Computed values

[optB88-vdW//r²SCAN+rVV10] Ru(0001) (clean surface), reaction [C7H5O]* + HfCp(NMe2)3 → NMe2* + [C7H5O]Hf(C5H5)(NMe2)2* (HfCp(NMe2)3 = (cyclopentadienyl)tris(dimethylamido)hafnium) at a full inhibitor layer of benzaldehyde (bound by benzaldehyde → C7H5O* + ½ H2; 2.5 per nm²), slab cell with a surface area of 1.57 nm² (remark: not checked against measurements; a surface atom is drawn up, over an unknown barrier): E(adsorbed products) − E(separated reactants) = 0.56 eV
[HSE06 ΔSCF on r²SCAN geometries] a-In-Zn-O (cation ratio In:Zn = 1:2), Zn atom (with a share of the trapped electrons; neighbours O at 1.86, 1.87 and 1.95 Å; nearest metal Zn at 3.09 Å; 2.55 Å from the defect) at an O vacancy (charge 0; the missing O was bonded to 1 In and 3 Zn; nearest metals In at 1.3 Å, Zn at 1.7 Å, Zn at 2.4 Å, Zn at 2.6 Å and Zn at 3.5 Å) (remark: not checked against measurements; a learned potential made the glass): core-electron binding energy shift ΔCEBE of Zn 2p from the Zn mean in the defect-free film = 0.25 eV
[transition-state theory on r²SCAN+rVV10] Mo(110) (clean surface), bis(ethylbenzene)molybdenum adsorbed on a full inhibitor layer of bis(dimethylamino)dimethylsilane (bound by SiMe2(NMe2)2 → SiC6H17N2* + ½ H2; 2.0 per nm²), less one molecule per cell,, slab cell with a surface area of 1.54 nm² (remark: not checked against measurements; a structure isn't fully relaxed; with estimated vibrations): Arrhenius activation energy of molecular desorption at 250 °C = 2.16 eV, log10 of the attempt frequency for molecular desorption in s⁻¹ at 250 °C = 19.1, lg(k_des/s⁻¹), molecular desorption, T = 150 °C = -6.7, lg(k_des/s⁻¹), molecular desorption, T = 250 °C = -1.8, lg(k_des/s⁻¹), molecular desorption, T = 350 °C = 1.6
[rev-vdW-DF2] dissociation of adsorbed Al(C2H5)3 into adsorbed Al(C2H5)2 and C2H5 on Al-terminated θ-CuAl2(001) with 4.1 preadsorbed C2H5 per nm², lateral cell area: 1.46 nm² (remark: this method missed its lab check on clean surfaces' barriers; the layer rearranges into a higher form than its reference, and a lower one may exist; getting through the layer probably has a higher barrier): apparent activation energy relative to the gas-phase reactant = -0.44 eV
[r²SCAN+rVV10] a shorted capacitor of polar (Pca21) Hf0.5Zr0.5O2 (001) between Ti-ended TiC(111) electrodes, 8 cation planes thick, ordered alloy, rock-salt TiC strained to fit the film, abrupt single-domain model, polarization counted from cubic fluorite (remark: not checked against measurements): algebraically smaller principal strain of the electrode made commensurate with the film (compression negative) = -1.1 %, electrode ε1 (higher principal value, matched to film, tensile +) = -0.8 %
[ωB97X-D3(BJ)] gaseous HfF4(NMe3)⁻, doublet, anion of: tetrafluoro(trimethylamine)hafnium (remark: the ion is at best metastable): r(Hf-F) (center to ligand) = 1.990 angstrom, Hf–N interatomic distance = 2.584 angstrom, F-Hf-F bond angle (min.) = 88 degrees, largest F–Hf–F bond angle = 165 degrees, narrowest F–Hf–N angle = 78 degrees, maximum bond angle θ(F-Hf-N) = 85 degrees
[CCSD(T)//PBE0-D3(BJ)] the gas-phase reaction PbEt → Pb + Et (remark: spin-orbit coupling is treated only roughly): bond dissociation enthalpy at 298 K = 123.5 kJ mol⁻¹
[r²SCAN] 4H-SiC in P63mc, defect pair of a vanadium atom occupying a silicon lattice site and hydrogen at an interstitial site, 4H polytype, charge +1, C1 but nearly Cs symmetry, local vibrational mode: the 2nd highest of 2 (remark: may lie within the host's longitudinal optical band): harmonic frequency ω = 969 cm^-1
[rev-vdW-DF2] the reaction Ir(acac)(CO)2* → Ir(CO)2* + acac* on Ir(111) precovered with 7.4 Si per nm², 1.61 nm² cell, acac: acetylacetonate (remark: this method missed its lab check on clean surfaces' barriers): activation energy from the adsorbed reactant = 0.58 eV, apparent activation energy relative to the gas-phase reactant = -1.47 eV, ΔETS relative to the clean surface (gas-phase reference for both) = 0.36 eV
[HSE06 on r²SCAN geometries] a-InGaZnO (In:Ga:Zn = 1:3:6), Zn atom (bonded to 4 O; 3.79 Å from the defect) at an O vacancy holding one H (charge -1; as H on metal; the missing O was bonded to 1 In, 1 Ga and 2 Zn; nearest metals Ga at 1.9 Å, Zn at 2.0 Å, Zn at 2.3 Å, In at 2.9 Å and Zn at 3.5 Å) (remark: such values missed their lab check; a learned potential made the glass; it may ionize in a larger cell; metals trap two of the electrons, and in HSE06 such forms are almost never as stable as charge +1; the sign means little, as η is near 1): QCC C_Q for Zn-67 = -20.2 MHz
[r²SCAN] V_O–H complex with a single H in low-density a-InGaZnO4 (density 5.53 g/cm³), charge -1, H coordinated to In at 1.82 Å, nearest-neighbour O of H at 2.70 Å (remark: a learned potential made the glass; this method's wavenumbers just missed their lab check): highest harmonic vibrational frequency of H = 1445 cm^-1, net atomic charge of H from Bader analysis = -0.46 e
[rev-vdW-DF2//r²SCAN+rVV10] Hf(NEtMe)4 adsorbed on amorphous HfO2 with 6.7 OH per nm², not dissociated, surface concentration 0.42E14 cm-2 (remark: not checked against measurements; partly dissociated, with a bond stretched by over 18%; one small patch, and a learned potential made the glass; at best metastable, as a reacted form is lower in r2SCAN+rVV10): adsorption energy, defined as E(adsorbate/surface) − E(surface) − E(free adsorbate) = -1.38 eV